First-principles data

With PBE, we obtain for MnCoPdNi [#25] ((001) plane strained biaxially by -3%, remaining dimensions unchanged) an average nearest-neighbor distance of 2.474 Å, a shortest Pd–X distance (X in the first shell) of 2.572 Å and a longest Pd bond length in the first coordination shell of 2.730 Å.
Calculations on ordered CrW0.5Mo0.5N2 [#25] ((001) plane strained biaxially by +1.5%, remaining dimensions unchanged) with PBEsol yield an average nearest-neighbor distance of 2.072 Å, a shortest N–X distance (X in the first shell) of 2.054 Å and a longest N bond length in the first coordination shell of 2.181 Å.
With PBEsol, we obtain for Pd5Al3 [#55] ((010) plane strained biaxially by +3%, remaining dimensions unchanged) an average nearest-neighbor distance of 2.573 Å, a shortest Pd–X distance (X in the first shell) of 2.508 Å and a longest Pd bond length in the first coordination shell of 3.009 Å.
With PBE, we obtain for Li16Nb2N8O [R-3] (+1.5% biaxial strain in the (11-20) plane, other dimensions held) an average nearest-neighbor distance of 2.024 Å, a shortest O–X distance (X in the first shell) of 1.980 Å and a longest O bond length in the first coordination shell of 2.074 Å.
With PBE, we obtain for a freestanding sheet of HfSeTe (biaxial in-plane strain ε = +3.6%) an average nearest-neighbor distance of 2.784 Å, a thickness d from the bottommost to the topmost atom of 3.566 Å, a shortest Hf–X distance (X in the first shell) of 2.717 Å and a longest Hf bond length in the first coordination shell of 2.925 Å.
Calculations on TaWMo2P4 [#8] ((100) plane strained biaxially by +2%, remaining dimensions unchanged) with PBE yield an average nearest-neighbor distance of 2.487 Å, a shortest Mo–X distance (X in the first shell) of 2.482 Å and a longest Mo bond length in the first coordination shell of 2.569 Å.
With PBEsol, we obtain for ordered Ga0.25In0.75N [#156] ([11-20]–[0001] shear strain: +5.4%) an average nearest-neighbor distance of 2.069 Å, a shortest N–X distance (X in the first shell) of 1.928 Å and a longest N bond length in the first coordination shell of 2.179 Å.
Calculations on GdCo2Si2 [#139] (+2.4% [001] uniaxial strain, lateral dimensions fixed) with PBE yield an average nearest-neighbor distance of 2.440 Å, a shortest Gd–X distance (X in the first shell) of 3.050 Å and a longest Gd bond length in the first coordination shell of 3.178 Å.
Calculations on ordered PbS0.4Se0.6 [#166] (+1.5% [11-20] uniaxial strain, lateral dimensions fixed) with PBE yield an average nearest-neighbor distance of 3.056 Å, a shortest Pb–X distance (X in the first shell) of 3.013 Å and a longest Pb bond length in the first coordination shell of 3.119 Å.
Calculations on La2FeScO6 [#148] (+3% [0001] uniaxial strain, lateral dimensions fixed) with PBE (remark: doubtful: the cells may be in different spin or electronic states, so their differences needn't come from the stated change) yield an average nearest-neighbor distance of 2.079 Å, a shortest La–X distance (X in the first shell) of 2.397 Å and a longest La bond length in the first coordination shell of 2.397 Å.
Calculations on Mg3Zn4S3Se4 [Imm2] (-4.5% biaxial strain in the (001) plane, other dimensions held) with PBEsol yield an average nearest-neighbor distance of 2.345 Å, a shortest Mg–X distance (X in the first shell) of 2.370 Å and a longest Mg bond length in the first coordination shell of 2.466 Å.
Calculations on La3YO6 [#148] ((0001) plane strained biaxially by -3%, remaining dimensions unchanged) with PBE yield an average nearest-neighbor distance of 2.279 Å, a shortest O–X distance (X in the first shell) of 2.238 Å and a longest O bond length in the first coordination shell of 2.482 Å.
With PBE, we obtain for a freestanding sheet of ordered TlCl0.5I0.5 (biaxial in-plane strain ε = +3%) an average nearest-neighbor distance of 3.099 Å, a thickness d from the bottommost to the topmost atom of 3.247 Å, a shortest Tl–X distance (X in the first shell) of 2.952 Å and a longest Tl bond length in the first coordination shell of 3.536 Å.
With PBEsol, we obtain for NbCrN2 [P3m1] (on the lattice of NbVN2) an average nearest-neighbor distance of 1.922 Å and a mean distance between the chromium site and the 4 closest atoms of 1.882 Å.
With PBEsol, we obtain for a freestanding sheet of PbSnI6 (biaxial in-plane strain ε = +4.8%) an average nearest-neighbor distance of 2.922 Å, a thickness d from the bottommost to the topmost atom of 3.356 Å, a shortest Sn–X distance (X in the first shell) of 2.876 Å and a longest Sn bond length in the first coordination shell of 2.881 Å.
With r²SCAN, we obtain for HfCo6Ge4Si2 [#187] ((11-20) plane strained biaxially by +2%, remaining dimensions unchanged) an average nearest-neighbor distance of 2.431 Å, a shortest Si–X distance (X in the first shell) of 2.393 Å and a longest Si bond length in the first coordination shell of 2.420 Å.
Calculations on gallium oxide [#160] (at the lattice parameters of Al2O3) with PBEsol yield an average nearest-neighbor distance of 1.869 Å and a mean first-shell distance ⟨R⟩ for the Ga site of 1.909 Å.
Calculations on ordered W0.5Mo0.5N [#156] ((0001) plane strained biaxially by +2.4%, remaining dimensions unchanged) with PBE yield an average nearest-neighbor distance of 2.014 Å, a shortest Mo–X distance (X in the first shell) of 2.004 Å and a longest Mo bond length in the first coordination shell of 2.085 Å.
With r²SCAN, we obtain for stannite copper cadmium tin sulfide ((001) plane strained biaxially by +2.4%, remaining dimensions unchanged) an average nearest-neighbor distance of 2.398 Å, a shortest Sn–X distance (X in the first shell) of 2.463 Å and a longest Sn bond length in the first coordination shell of 2.463 Å.
With r²SCAN, we obtain for ordered Cd0.5Zn0.5Se [#156] (at the lattice parameters of CdZnS2) an average nearest-neighbor distance of 2.413 Å and a mean distance between the selenium site and the 4 closest atoms of 2.446 Å.
Calculations on a freestanding sheet of NbWS4 (biaxial in-plane strain ε = +2.4%) with PBE yield an average nearest-neighbor distance of 2.446 Å, a thickness d from the bottommost to the topmost atom of 3.083 Å, a shortest Nb–X distance (X in the first shell) of 2.477 Å and a longest Nb bond length in the first coordination shell of 2.512 Å.
Calculations on Ti2CN [#166] (at the lattice parameters of Zr2CN) with PBEsol yield an average nearest-neighbor distance of 2.299 Å and a mean distance between the titanium site and the 6 closest atoms of 2.307 Å.
With rev-vdW-DF2, we obtain for a sheet of PbTiS3 an average nearest-neighbor distance of 2.532 Å, a thickness d from the bottommost to the topmost atom of 7.378 Å, a lattice parameter a of 3.561 Å and a mean distance between the sulfur site and the 3 closest atoms of 2.522 Å.
Calculations on Bi3SbSTe5 [#1] ([010]–[100] shear strain: +2.25%) with r2SCAN+D3(BJ) yield an average nearest-neighbor distance of 2.929 Å, a shortest S–X distance (X in the first shell) of 2.543 Å and a longest S bond length in the first coordination shell of 2.883 Å.